RPBE//rev-vdW-DF2 gives SiH3CH3* → SiH2CH3* + H* on Si-terminated Mo3Si(110) with 17.7 Si/nm² preadsorbed (surface cell area 1.35 nm²) (remark: the search may have missed a lower arrangement of the layer; the reactant is unbound in this method, so this means little) an activation barrier from the adsorbed reactant of 0.76 eV. optB88-vdW//rev-vdW-DF2 predicts that the loss of one H atom from adsorbed CNH to the Si/Ti-terminated Ti5Si3(0001) surface, leaving CN* and H* (remark: the same calculation in rev-vdW-DF2 missed its lab check; the program warned about an electronic state; an adsorbed atom has sunk below the surface) has an activation barrier from the adsorbed reactant of 0.05 eV. r²SCAN+rVV10//rev-vdW-DF2 gives the reaction Al(CH3CH(CH2)CH3)3Cl* → Al(CH3CH(CH2)CH3)2Cl* + CH3CH(CH2)CH3* on Al/Cu-terminated η2-CuAl(001) (axes b < c < a) (remark: the same calculation in rev-vdW-DF2 missed its lab check) an activation barrier from the adsorbed reactant of 0.82 eV. optB88-vdW//rev-vdW-DF2 predicts that the reaction MoO2(acac)2* → MoO2(CH3C(O)CC(CH3)O)(acac)* + H* on Mo(110) precovered with 4.6 NH per nm² (1.75 nm² cell, acac: acetylacetonate) (remark: the same calculation in rev-vdW-DF2 missed its lab check on clean surfaces' barriers) has an activation barrier from the adsorbed reactant of 0.73 eV, an energy of the transition state relative to the gas-phase reactant of -4.77 eV and an energy of the transition state less that on the clean surface, both relative to the gas of 0.50 eV. RPBE//rev-vdW-DF2 gives RuCl(CO)2* → RuCl(CO)* + CO* on Al/Ru-terminated RuAl(110) an activation barrier from the adsorbed reactant of 0.25 eV. r²SCAN+rVV10//rev-vdW-DF2 predicts that the reaction Al(CH3)2Cl* → Al(CH3)Cl* + CH3* on Al/Co-terminated CoAl(110) precovered with 3.3 PF3 per nm² (0.91 nm² cell) (remark: the same calculation in rev-vdW-DF2 missed its lab check on clean surfaces' barriers; an adsorbate has partly split; the slab's lower magnetic state isn't used) has an activation barrier from the adsorbed reactant of 0.22 eV. r²SCAN+rVV10//rev-vdW-DF2 gives the elementary step HCl* → Cl* + H* on the Si-terminated NbSi2(10-12) surface bearing 5.2 pre-adsorbed Cl per nm² (surface cell area 1.53 nm²) (remark: the same calculation in rev-vdW-DF2 missed its lab check on clean surfaces' barriers) an activation barrier from the adsorbed reactant of 0.29 eV and a reverse activation barrier from the separately adsorbed products of 1.40 eV. r²SCAN+rVV10//rev-vdW-DF2 gives the reaction ZrCp2Cl* → ZrCpCl* + (Cp)* on Si-terminated ZrSi2(021) (axes c < a < b) (remark: the same calculation in rev-vdW-DF2 missed its lab check; DFT didn't follow the whole path) an activation barrier from the adsorbed reactant of 1.15 eV. rev-vdW-DF2 gives the reaction Ir(hfac)(CO)2* → Ir(hfac)(CO)* + CO* on Ir(211) precovered with 1.1 hfac per nm² (1.82 nm² cell, hfac: hexafluoroacetylacetonate) (remark: this method missed its lab check on clean surfaces' barriers) an activation barrier from the adsorbed reactant of 0.01 eV, an energy of the transition state relative to the gas-phase reactant of -3.92 eV and an energy of the transition state less that on the clean surface, both relative to the gas of 0.26 eV. optB88-vdW//rev-vdW-DF2 predicts that H atom transfer from adsorbed CH2NH to the Al-terminated NiAl(100) surface, leaving CH2N* (remark: the same calculation in rev-vdW-DF2 missed its lab check) has an activation barrier from the adsorbed reactant of 1.82 eV and an energy of the transition state relative to the gas-phase reactant of -1.07 eV. RPBE//rev-vdW-DF2 gives bond scission in SiH3SiH2SiH2* to give SiH2SiH2* and SiH3* on NiSi(010) with a mixed Ni–Si termination (axis convention b < a < c) (remark: an adsorbate has partly split) an activation barrier from the adsorbed reactant of 0.47 eV. RPBE//rev-vdW-DF2 gives the reaction Rh(EtCp)(cod)* → Rh(EtCp)* + cod* on Rh(111) precovered with 10.2 H per nm² (1.57 nm² cell, cod: 1,5-cyclooctadiene) (remark: DFT didn't follow the whole path; the reactant is unbound in this method, so this means little) an activation barrier from the adsorbed reactant of 1.88 eV. rev-vdW-DF2 predicts that the reaction SiBr3Cl* → SiBr3* + Cl* on Si-terminated HfSi(210) (axes b < c < a) (remark: this method missed its lab check; the path may rise further; only an estimate, as no saddle converged; further bonds break past the saddle) has an activation barrier from the adsorbed reactant of 0.00 eV and an energy of the transition state relative to the gas-phase reactant of -0.88 eV. r²SCAN+rVV10//rev-vdW-DF2 predicts that the reaction Cu(C2H4)* → Cu* + C2H4* on Al/Cu-terminated θ-CuAl2(101) (remark: the same calculation in rev-vdW-DF2 missed its lab check) has an activation barrier from the adsorbed reactant of 0.52 eV. rev-vdW-DF2 predicts that the loss of one Cl atom from adsorbed SiCl2CH3 to the Co/Si-terminated CoSi2(110) surface, leaving SiClCH3* and Cl* (remark: this method missed its lab check) has an activation barrier from the adsorbed reactant of 0.20 eV. RPBE//rev-vdW-DF2 predicts that the reaction SiHCl3* → SiHCl2* + Cl* on Si-terminated C54-TiSi2(111) precovered with 8.8 CH3 per nm² (1.36 nm² cell) (remark: the surface itself rearranges; the layer rearranges into a higher form than its reference, and a lower one may exist; may include a further rebuilding of the surface; a lower path may have been missed; the reactant is unbound in this method, so this means little) has an activation barrier from the adsorbed reactant of 3.04 eV. r²SCAN+rVV10//rev-vdW-DF2 gives the reaction Mo(Cp)* → Mo* + (Cp)* on Mo/Si-terminated tetragonal MoSi2(110) (remark: the same calculation in rev-vdW-DF2 missed its lab check; DFT didn't follow the whole path) an activation barrier from the adsorbed reactant of 2.34 eV. rev-vdW-DF2 predicts that the reaction SiH3Cl* → SiH3* + Cl* on Si-terminated MnP-type RhSi(011) (axes b < a < c) precovered with 4.4 CH2CHCH2 per nm² (1.58 nm² cell) (remark: this method missed its lab check on clean surfaces' barriers; an adsorbed state may be short-lived; the layer rearranges into a higher form than its reference, and a lower one may exist; the path may rise further; only an estimate, as no saddle converged) has an activation barrier from the adsorbed reactant of 1.30 eV. r²SCAN+rVV10//rev-vdW-DF2 predicts that the reaction SiH3N(CH3)2* → N(CH3)2* + SiH3* on Si-terminated IrSi(011) (axes b < a < c) precovered with 5.1 F per nm² (surface cell area 1.57 nm²) (remark: the same calculation in rev-vdW-DF2 missed its lab check on clean surfaces' barriers; it may split as it lands; the surface itself rearranges; only an estimate, as no saddle converged) has an activation barrier from the adsorbed reactant of 0.86 eV. optB88-vdW//rev-vdW-DF2 predicts that deligation of acetylacetonate, Al(acac)Cl2* → AlCl2* + acac*, on Al-terminated Ni2Al3(10-11) (acac: acetylacetonate) (remark: the same calculation in rev-vdW-DF2 missed its lab check; DFT didn't follow the whole path) has an activation barrier from the adsorbed reactant of 1.23 eV and an energy of the transition state relative to the gas-phase reactant of -1.72 eV. rev-vdW-DF2 predicts that the fragmentation of the Si(CH3)3(OC(CH3)(CHC(CH3)(O))) adsorbate into surface-bound Si(CH3)2(OC(CH3)(CHC(CH3)(O))) and CH3 species on the platinum (111) surface (remark: this method missed its lab check) has an activation barrier from the adsorbed reactant of 1.12 eV and an energy of the transition state relative to the gas-phase reactant of -0.69 eV. RPBE//rev-vdW-DF2 predicts that the reaction Ru(CH2CHCH2)2(cod)* → Ru(CH2CHCH2)(CH2CCH2)(cod)* + H* on Ru(0001) precovered with 7.5 CO per nm² (1.59 nm² cell, cod: 1,5-cyclooctadiene) (remark: the reactant is unbound in this method, so this means little) has an activation barrier from the adsorbed reactant of 0.34 eV. RPBE//rev-vdW-DF2 predicts that the reaction Al(C2H5)3* → Al(C2H5)2* + C2H5* on Al/Ir-terminated IrAl(110) precovered with 2.9 PF3 per nm² (surface cell area 1.02 nm²) (remark: a bond is so stretched that an adsorbate may be little more than its pieces; an adsorbed state may be short-lived; it may split as it lands; the barrier may be far too high, as the path may not begin at the reactant's lowest pose; the saddle has no imaginary mode on a rigid slab; the reactant is unbound in this method, so this means little) has an activation barrier from the adsorbed reactant of 0.46 eV. r²SCAN+rVV10//rev-vdW-DF2 gives the reaction HfCp2(NH)* → HfCp(NH)* + (Cp)* on Hf/N-terminated HfN(100) (remark: the same calculation in rev-vdW-DF2 missed its lab check; an adsorbate's ring lies on the surface, and has nearly left its metal) an activation barrier from the adsorbed reactant of 0.25 eV. optB88-vdW//rev-vdW-DF2 predicts that the reaction SiH2Cl2* → SiHCl2* + H* on Si-terminated NiSi2(111) precovered with 8.7 Cl per nm² (1.15 nm² cell) (remark: the same calculation in rev-vdW-DF2 missed its lab check on clean surfaces' barriers; the surface itself rearranges) has an activation barrier from the adsorbed reactant of 2.01 eV and an energy of the transition state relative to the gas-phase reactant of 1.65 eV. rev-vdW-DF2 predicts that the reaction Sc(Me-amd)Cp2* → Sc(CH3NC(CH3)NCH2)Cp2* + H* on Al/Sc-terminated Al3Sc(111) precovered with 2.0 (Cp) per nm² (2.03 nm² cell, Me-amd: N,N'-dimethylacetamidinate) (remark: this method missed its lab check on clean surfaces' barriers) has an activation barrier from the adsorbed reactant of 1.14 eV and an energy of the transition state less that on the clean surface, both relative to the gas of 0.10 eV. r²SCAN+rVV10//rev-vdW-DF2 predicts that the reaction SiHCl3* → SiHCl2* + Cl* on Si-terminated PtSi(011) (axes b < a < c) precovered with 3.8 CH3 per nm² (surface cell area 1.58 nm²) (remark: the same calculation in rev-vdW-DF2 missed its lab check on clean surfaces' barriers; the saddle is mainly another motion than the bond's breaking) has an activation barrier from the adsorbed reactant of 0.50 eV, a reverse activation barrier from the separately adsorbed products of 2.14 eV and an energy of the transition state relative to the gas-phase reactant of -0.01 eV. optB88-vdW//rev-vdW-DF2 gives the step SiH2I2* → SiH2I* + I* on Cp-precovered CoSi(100) (Co/Si termination, 1.9 Cp nm⁻²) (surface cell area 1.56 nm²) (remark: the same calculation in rev-vdW-DF2 missed its lab check on clean surfaces' barriers; it may split as it lands; the barrier may be too high, as the path starts above the reactants' lowest state) an activation barrier from the adsorbed reactant of 0.62 eV. RPBE//rev-vdW-DF2 gives the reaction Al(CH3)Cl* → AlCl* + CH3* on Co(0001) an activation barrier from the adsorbed reactant of 0.45 eV. r²SCAN+rVV10//rev-vdW-DF2 gives Ta(CH3)(NH2)Cl2* → Ta(CH3)Cl2* + NH2* on the N-terminated ε-TaN(10-11) surface (remark: the same calculation in rev-vdW-DF2 missed its lab check) an activation barrier from the adsorbed reactant of 0.83 eV.